Ta4Ni2C (Fd-3m); DFT (r2SCAN); Ta 5d orbital occupancy per atom: 4.0; centroid of the occupied Ta 5d PDOS (E<sub>F</sub> = 0): -2.62 eV; Ni 3d orbital occupancy per atom: 8.7; centroid of the occupied Ni 3d PDOS (E<sub>F</sub> = 0): -2.34 eV; C 2p orbital occupancy per atom: 3.3; centroid of the occupied C 2p PDOS (E<sub>F</sub> = 0): -4.58 eV
TiCoPtZn (No. 216); DFT (r2SCAN); small-sphere absorption in water over the 400–700 nm range: 9.7 μm²/μm³; small-sphere absorption in water over the 700–1350 nm range: 3.9 μm²/μm³
Zr<sub>2</sub>AuGa<sub>2</sub> (No. 12); DFT (r2SCAN); imaginary part of the dielectric constant due to interband transitions at 0.5 eV: 51; imaginary part of the dielectric constant due to interband transitions at 0.75 eV: 43; imaginary part of the dielectric constant due to interband transitions at 1 eV: 35; imaginary part of the dielectric constant due to interband transitions at 1.25 eV: 28; imaginary part of the dielectric constant due to interband transitions at 1.5 eV: 23; imaginary part of the dielectric constant due to interband transitions at 2 eV: 17
BeSn<sub>2</sub>F<sub>6</sub> (No. 15); r2SCAN+rVV10; shortest Be–F bond length: 1.54 Å; shortest Sn–F bond length: 2.09 Å